Simulation summary

crystal  space group  case  method  theoretical smallest direct gap [eV]
trigonal Ga3AlPSb3  P3m1, no. 156  (11-20) slab, d_slab = 8.4 Å  HSE06  1.815